{"compound": "Zr impurity at the Σ9 (221)[1-10] symmetric tilt grain boundary in face-centered cubic Cu", "system": "replacing the least crowded copper atom, one solute atom for every 0.77 nm²", "method": "r²SCAN", "remark": "this method missed its lab check", "impurity segregation energy with respect to the substitutional position in bulk Cu (negative = attractive) [eV]": -0.75}